{"formula": "Al7 N8 Sc1", "sg": "Cm, monoclinic", "case": "Si_i defect, alloy with ordered site occupancies", "xc": "HSE06", "distance from the Si atom to its nearest neighbour, N (charge 0) [Å]": 1.68}